Simulation summary

| formula | symmetry | lab value | method | result |
|---|---|---|---|---|
| YBi2O4Cl | P4/mmm | - | optB86b-vdW | volumetric mass density 7.55 g/cm³; signed distance to the hull of all other phases (positive above) -67 meV/atom |
| NaCuH3 | I4/mcm | - | r²SCAN | volumetric mass density 3.57 g/cm³; signed distance to the hull of all other phases (positive above) 53 meV/atom; cohesion energy 2.48 eV atom⁻¹; DOS at EF 0.11 per eV per atom |
| Cs2TlIrF6 | Fm-3m | - | r²SCAN | volumetric mass density 6.44 g/cm³; signed distance to the hull of all other phases (positive above) 22 meV/atom; cohesion energy 3.89 eV atom⁻¹ |
| ZnBe2Br6 | Pmm2 | - | rev-vdW-DF2 | volumetric mass density 4.07 g/cm³; signed distance to the hull of all other phases (positive above) 18 meV/atom |
| Rh2Ag5AlSi2 | P4/mmm | - | r²SCAN | volumetric mass density 8.90 g/cm³; signed distance to the hull of all other phases (positive above) 165 meV/atom; cohesion energy 4.05 eV atom⁻¹; DOS at EF 0.34 per eV per atom |
| Li3BaCu2Si2 | R-3m | - | r²SCAN+rVV10 | volumetric mass density 3.79 g/cm³; cohesion energy 3.40 eV atom⁻¹; DOS at EF 0.214 per eV per atom |
| Hf2Cl7 | C2 | - | r²SCAN+rVV10 | volumetric mass density 4.09 g/cm³; signed distance to the hull of all other phases (positive above) 24 meV/atom; cohesion energy 4.60 eV atom⁻¹ |
| MoMn2B | Cmcm | - | r²SCAN | volumetric mass density 8.07 g/cm³; signed distance to the hull of all other phases (positive above) 98 meV/atom; cohesion energy 4.78 eV atom⁻¹; DOS at EF 0.74 per eV per atom |
| KYI3 | P6_3 | - | r²SCAN+rVV10 | volumetric mass density 4.13 g/cm³; cohesion energy 3.43 eV atom⁻¹; DOS at EF 0.438 per eV per atom |
| NaReN2 | R3m | - | r²SCAN | volumetric mass density 9.38 g/cm³; signed distance to the hull of all other phases (positive above) 10 meV/atom; cohesion energy 5.03 eV atom⁻¹ |
| La6B2N7 | C2/m | - | r²SCAN+rVV10 | volumetric mass density 6.76 g/cm³; signed distance to the hull of all other phases (positive above) 17 meV/atom; cohesion energy 6.35 eV atom⁻¹; DOS at EF 0.08 per eV per atom |
| PrP | Fm-3m | density = 5.72 g/cm³ | r²SCAN+rVV10 | volumetric mass density 5.43 g/cm³; signed distance to the hull of all other phases (positive above) -239 meV/atom; DOS at EF 0.08 per eV per atom |
| LaCd2SbO6 | P4_2/n | - | r²SCAN | volumetric mass density 7.21 g/cm³; cohesion energy 4.64 eV atom⁻¹ |
| SrLu2O(BO3)2 | Pnma | - | r²SCAN | volumetric mass density 5.80 g/cm³; signed distance to the hull of all other phases (positive above) 80 meV/atom; cohesion energy 6.82 eV atom⁻¹ |
| Sr2GeTe | Cmcm | - | r²SCAN | volumetric mass density 4.63 g/cm³; signed distance to the hull of all other phases (positive above) 55 meV/atom; cohesion energy 3.76 eV atom⁻¹; DOS at EF 0.10 per eV per atom |
| TlI3 | R-3m | - | r²SCAN+rVV10 | volumetric mass density 5.09 g/cm³; signed distance to the hull of all other phases (positive above) 112 meV/atom; cohesion energy 1.95 eV atom⁻¹ |